Calculated properties

Crystal & Case & Method & Remark & Result \\
\hline
a-In-Ga-O (cation ratio In:Ga = 1:1) & O atom (bonded to 1 In and 2 Ga; to 2 In and 2 Ga without the defect; 2.22 Å from the defect) at interstitial H (charge -1; as a hydroxyl; nearest metals Ga at 2.4 Å, In at 2.6 Å, In at 2.7 Å, Ga at 2.8 Å and Ga at 2.9 Å) & HSE06 on r²SCAN geometries & such values missed their lab check; a learned potential made the glass; the structure isn't a minimum in HSE06; metals trap two of the electrons, and in HSE06 such forms are almost never as stable as charge +1; includes a lasting rearrangement of the glass & C_Q (e²qQ/h) of ¹⁷O -2.43 MHz \\
InGaZnO4 (amorphous) & O atom (bonded to 3 Ga; 3.33 Å from the defect) at an O vacancy (charge +2; the missing O was bonded to 2 In and 1 Zn; nearest metals Zn at 2.0 Å, In at 2.1 Å, In at 2.3 Å, Zn at 2.7 Å and Zn at 3.1 Å) & LAK on r²SCAN geometries & such values missed their lab check; a learned potential made the glass & C_Q (e²qQ/h) of ¹⁷O 4.28 MHz \\
amorphous phase of In-Ga-Zn-O with 3:1:2 cation stoichiometry & O atom (neighbours Zn at 1.99 Å (which has 5 O), In at 2.06 Å (5 O), In at 2.19 Å (6 O); 2.74 Å from the defect) at interstitial H (charge -1; as H on metal; nearest metals Ga at 1.6 Å, In at 2.2 Å, Zn at 3.2 Å, Zn at 3.3 Å and Zn at 3.3 Å) & HSE06 on r²SCAN geometries & such values missed their lab check; a learned potential made the glass; usually not the lowest form at this charge & C_Q (e²qQ/h) of ¹⁷O 5.03 MHz; EFG asymmetry parameter η 0.42 \\
amorphous In-Ga-Zn oxide (In:Ga:Zn = 1:3:2) & O atom (bonded to 2 Ga and 1 Zn; 2.87 Å from the defect) at an O vacancy holding two H (charge +2; as one H on metal and a hydroxyl; the missing O was bonded to 1 In, 1 Ga and 2 Zn; nearest metals Ga at 1.7 Å, Zn at 2.1 Å, Zn at 2.3 Å, In at 2.8 Å and Ga at 3.5 Å) & LAK on r²SCAN geometries & such values missed their lab check; a learned potential made the glass & C_Q (e²qQ/h) of ¹⁷O 3.77 MHz \\
a-In-Zn-O (cation ratio In:Zn = 2:1) & O atom (bonded to 2 In and 1 Zn; 3.08 Å from the defect) at an O vacancy (charge 0; the missing O was bonded to 3 In; nearest metals In at 1.6 Å, In at 2.0 Å, In at 2.3 Å, In at 3.6 Å and In at 3.6 Å) & HSE06 on r²SCAN geometries & such values missed their lab check; a learned potential made the glass; it may ionize in a larger cell & C_Q (e²qQ/h) of ¹⁷O 4.68 MHz \\
amorphous phase of In-Ga-Zn-O with 4:2:3 cation stoichiometry & O atom (bonded to 2 In and 1 Zn; 3.75 Å from the defect) at an O vacancy holding one H (charge -1; as H on metal; the missing O was bonded to 1 In, 1 Ga and 2 Zn; nearest metals In at 1.4 Å, In at 2.1 Å, In at 2.1 Å, Zn at 3.0 Å and Ga at 3.4 Å) & HSE06 on r²SCAN geometries & such values missed their lab check; a learned potential made the glass; metals trap two of the electrons, and in HSE06 such forms are almost never as stable as charge +1 & C_Q (e²qQ/h) of ¹⁷O 5.62 MHz \\
amorphous phase of In-Ga-Zn-O with 5:1:6 cation stoichiometry & O atom (bonded to 3 In and 1 Zn; 3.19 Å from the defect) at an O vacancy holding two H (charge 0; as two H on metals; the missing O was bonded to 1 In, 1 Ga and 1 Zn; nearest metals Zn at 1.9 Å, Ga at 1.9 Å, In at 2.3 Å, Zn at 3.4 Å and Zn at 3.5 Å) & LAK on r²SCAN geometries & such values missed their lab check; a learned potential made the glass & C_Q (e²qQ/h) of ¹⁷O 1.83 MHz \\
a-In-Ga-O (cation ratio In:Ga = 3:1) & O atom (bonded to 3 In; 3.09 Å from the defect) at an O vacancy holding one H (charge +1; as H on metal; the missing O was bonded to 1 In and 2 Ga; nearest metals Ga at 1.7 Å, In at 2.2 Å, Ga at 2.4 Å, Ga at 2.7 Å and Ga at 3.5 Å) & r2SCAN meta-GGA & such values missed their lab check; a learned potential made the glass & C_Q (e²qQ/h) of ¹⁷O 6.31 MHz; EFG asymmetry parameter η 0.41 \\
amorphous In-Ga-Zn oxide (In:Ga:Zn = 2:1:1) & O atom (bonded to 2 In and 1 Ga; 2.14 Å from the defect) at interstitial H (charge -1; as a hydroxyl; nearest metals In at 2.4 Å, In at 2.6 Å, Zn at 2.6 Å, In at 2.6 Å and In at 3.3 Å) & HSE06 on r²SCAN geometries & such values missed their lab check; a learned potential made the glass; it may ionize in a larger cell; metals trap two of the electrons, and in HSE06 such forms are almost never as stable as charge +1 & C_Q (e²qQ/h) of ¹⁷O 4.82 MHz \\
amorphous In-Ga-Zn oxide (In:Ga:Zn = 1:2:1) & O atom (bonded to 2 Ga and 1 Zn; 3.54 Å from the defect) at an O vacancy holding one H (charge +1; as H on metal; the missing O was bonded to 1 In, 1 Ga and 1 Zn; nearest metals Ga at 1.8 Å, In at 2.1 Å, Zn at 2.5 Å, Ga at 2.8 Å and Zn at 3.4 Å) & HSE06 on r²SCAN geometries & such values missed their lab check; a learned potential made the glass & C_Q (e²qQ/h) of ¹⁷O 5.33 MHz \\
Ga2O3 (amorphous) & O atom (bonded to 3 Ga; 2.75 Å from the defect) at an O vacancy holding one H (charge -1; as H on metal; the missing O was bonded to 3 Ga; nearest metals Ga at 1.6 Å, Ga at 1.9 Å, Ga at 2.4 Å, Ga at 3.2 Å and Ga at 3.5 Å) & HSE06 on r²SCAN geometries & such values missed their lab check; a learned potential made the glass; metals trap two of the electrons, and in HSE06 such forms are almost never as stable as charge +1; the sign means little, as η is near 1 & C_Q (e²qQ/h) of ¹⁷O -3.34 MHz \\
amorphous In-Ga-Zn oxide (In:Ga:Zn = 3:2:1) & O atom (bonded to 2 In and 1 Ga at 1.83 to 2.14 Å), defect-free, quenched sample 1 & LAK on r²SCAN geometries & such values missed their lab check; a learned potential made the glass & C_Q (e²qQ/h) of ¹⁷O 4.46 MHz \\
amorphous phase of In-Ga-Zn-O with 3:1:1 cation stoichiometry & O atom (bonded to 3 In at 2.06 to 2.15 Å) (the lower in coupling of 2 such), non-defective cell, melt-quench realization 1 & r²SCAN with semicore states & such values missed their lab check; a learned potential made the glass & C_Q (e²qQ/h) of ¹⁷O -3.01 MHz \\
a-In-Zn-O (cation ratio In:Zn = 1:5) & O atom (neighbours Zn at 1.97 Å (which has 3 O), Zn at 1.97 Å (4 O), Zn at 1.98 Å (4 O), In at 2.13 Å (5 O); 3.66 Å from the defect) at an O vacancy holding one H (charge +1; as H on metal; the missing O was bonded to 1 In and 3 Zn; nearest metals Zn at 1.9 Å, Zn at 2.0 Å, In at 2.4 Å, Zn at 2.8 Å and Zn at 3.1 Å) & HSE06 on r²SCAN geometries & such values missed their lab check; a learned potential made the glass & C_Q (e²qQ/h) of ¹⁷O -3.02 MHz; EFG asymmetry parameter η 0.46 \\
amorphous phase of In-Ga-Zn-O with 1:1:4 cation stoichiometry & O atom (bonded to 1 Ga and 3 Zn; 3.78 Å from the defect) at interstitial H (charge -1; as a hydroxyl; nearest metals Zn at 2.5 Å, Zn at 2.5 Å, Zn at 2.5 Å, Zn at 2.6 Å and Zn at 3.1 Å) & HSE06 on r²SCAN geometries & such values missed their lab check; a learned potential made the glass; metals trap two of the electrons, and in HSE06 such forms are almost never as stable as charge +1 & C_Q (e²qQ/h) of ¹⁷O 2.44 MHz \\
a-In-Ga-O (cation ratio In:Ga = 2:1) & O atom (bonded to 3 In and 1 Ga at 2.11 to 2.23 Å), non-defective cell, melt-quench realization 1 & LAK on r²SCAN geometries & such values missed their lab check; a learned potential made the glass & C_Q (e²qQ/h) of ¹⁷O 1.59 MHz \\
amorphous phase of In-Ga-Zn-O with 2:1:2 cation stoichiometry & O atom (bonded to 1 In and 2 Zn; 2.90 Å from the defect) at interstitial H (charge -1; as H on metal; nearest metals Zn at 1.8 Å, In at 1.9 Å, Zn at 2.4 Å, In at 3.3 Å and Zn at 3.4 Å) & r2SCAN meta-GGA & such values missed their lab check; a learned potential made the glass; usually not the lowest form at this charge & C_Q (e²qQ/h) of ¹⁷O -4.04 MHz; EFG asymmetry parameter η 0.61 \\
amorphous Ga-Zn oxide (Ga:Zn = 5:1) & O atom (bonded to 3 Ga; 3.17 Å from the defect) at an O vacancy (charge 0; the missing O was bonded to 3 Ga; nearest metals Ga at 1.5 Å, Ga at 1.6 Å, Ga at 2.2 Å, Ga at 3.4 Å and Ga at 3.7 Å) & HSE06 on r²SCAN geometries & such values missed their lab check; a learned potential made the glass & C_Q (e²qQ/h) of ¹⁷O 5.98 MHz \\
a-Ga-Zn-O (cation ratio Ga:Zn = 1:5) & O atom (bonded to 4 Zn; to 3 Zn without the defect; 2.80 Å from the defect) at interstitial H (charge -1; as H on metal; nearest metals Zn at 1.6 Å, Zn at 1.7 Å, Zn at 3.2 Å, Zn at 3.2 Å and Zn at 3.2 Å) & HSE06 on r²SCAN geometries & such values missed their lab check; a learned potential made the glass; usually not the lowest form at this charge & C_Q (e²qQ/h) of ¹⁷O 4.08 MHz \\
In2O3 (amorphous) & O atom (bonded to 4 In at 2.11 to 2.37 Å), non-defective cell, melt-quench realization 2 & r²SCAN with semicore states & such values missed their lab check; a learned potential made the glass & C_Q (e²qQ/h) of ¹⁷O 1.81 MHz \\
a-In-Zn-O (cation ratio In:Zn = 1:3) & O atom (bonded to 4 Zn; 3.73 Å from the defect) at an O vacancy holding one H (charge +1; as H on metal; the missing O was bonded to 2 In and 2 Zn; nearest metals In at 2.1 Å, Zn at 2.2 Å, In at 2.5 Å, Zn at 2.7 Å and Zn at 2.7 Å) & r2SCAN meta-GGA & such values missed their lab check; a learned potential made the glass; the sign means little, as η is near 1 & C_Q (e²qQ/h) of ¹⁷O 2.96 MHz; EFG asymmetry parameter η 0.94 \\
amorphous phase of In-Ga-Zn-O with 4:1:1 cation stoichiometry & O atom (bonded to 2 In and 2 Ga at 1.91 to 2.40 Å), non-defective cell, melt-quench realization 3 & r2SCAN meta-GGA & such values missed their lab check; a learned potential made the glass & C_Q (e²qQ/h) of ¹⁷O 2.58 MHz; EFG asymmetry parameter η 0.17 \\
amorphous phase of In-Ga-Zn-O with 2:2:1 cation stoichiometry & O atom (bonded to 1 In, 1 Ga and 1 Zn; 2.91 Å from the defect) at interstitial H (charge +1; as a hydroxyl; nearest metals Ga at 2.2 Å, Ga at 2.5 Å, Ga at 2.7 Å, In at 2.8 Å and Ga at 3.3 Å) & HSE06 on r²SCAN geometries & such values missed their lab check; a learned potential made the glass & C_Q (e²qQ/h) of ¹⁷O 5.15 MHz \\
a-Ga-Zn-O (cation ratio Ga:Zn = 2:1) & O atom (neighbours Ga at 1.81 Å (which has 4 O), Ga at 1.85 Å (4 O), Ga at 2.17 Å (4 O); 2.59 Å from the defect) at an O vacancy holding one H (charge -1; as H on metal; the missing O was bonded to 3 Ga; nearest metals Ga at 1.4 Å, Ga at 1.6 Å, Ga at 2.2 Å, Ga at 3.4 Å and Zn at 3.4 Å) & LAK on r²SCAN geometries & such values missed their lab check; a learned potential made the glass; metals trap two of the electrons, and in HSE06 such forms are almost never as stable as charge +1 & C_Q (e²qQ/h) of ¹⁷O -5.26 MHz; EFG asymmetry parameter η 0.85 \\
a-Ga-Zn-O (cation ratio Ga:Zn = 1:2) & O atom (bonded to 1 Ga and 3 Zn; 2.85 Å from the defect) (the higher in coupling of 2 such) at an O vacancy holding two H (charge +2; as one H on metal and a hydroxyl; the missing O was bonded to 2 Ga and 1 Zn; nearest metals Ga at 1.8 Å, Ga at 1.9 Å, Zn at 2.3 Å, Zn at 2.7 Å and Zn at 3.6 Å) & LAK on r²SCAN geometries & such values missed their lab check; a learned potential made the glass & C_Q (e²qQ/h) of ¹⁷O 3.51 MHz \\
amorphous In-Zn oxide (In:Zn = 1:1) & O atom (bonded to 1 In and 3 Zn at 1.90 to 2.18 Å), defect-free, quenched sample 2 & LAK on r²SCAN geometries & such values missed their lab check; a learned potential made the glass & C_Q (e²qQ/h) of ¹⁷O 1.31 MHz \\
amorphous phase of In-Ga-Zn-O with 1:4:1 cation stoichiometry & O atom (bonded to 2 Ga and 1 Zn; 2.13 Å from the defect) at interstitial H (charge +1; as a hydroxyl; nearest metals Ga at 2.3 Å, Zn at 2.5 Å, Ga at 2.5 Å, Ga at 2.5 Å and Zn at 2.8 Å) & LAK on r²SCAN geometries & such values missed their lab check; a learned potential made the glass & C_Q (e²qQ/h) of ¹⁷O 4.32 MHz \\
amorphous phase of In-Ga-Zn-O with 1:1:2 cation stoichiometry & O atom (bonded to 1 In and 3 Zn; 3.83 Å from the defect) at an O vacancy (charge +2; the missing O was bonded to 1 In and 3 Zn; nearest metals Zn at 2.0 Å, Zn at 2.0 Å, Zn at 2.3 Å, In at 2.4 Å and In at 3.3 Å) & r2SCAN meta-GGA & such values missed their lab check; a learned potential made the glass; includes a lasting rearrangement of the glass & C_Q (e²qQ/h) of ¹⁷O 2.16 MHz; EFG asymmetry parameter η 0.74 \\
amorphous In-Ga oxide (In:Ga = 1:5) & O atom (neighbours Ga at 1.83 Å (which has 4 O), Ga at 1.90 Å (4 O), Ga at 2.01 Å (4 O); 2.27 Å from the defect) at an O vacancy holding one H (charge +1; as H on metal; the missing O was bonded to 3 Ga; nearest metals Ga at 1.8 Å, Ga at 1.8 Å, Ga at 2.2 Å, Ga at 3.5 Å and Ga at 3.9 Å) & r2SCAN meta-GGA & such values missed their lab check; a learned potential made the glass & C_Q (e²qQ/h) of ¹⁷O 5.46 MHz; EFG asymmetry parameter η 0.61 \\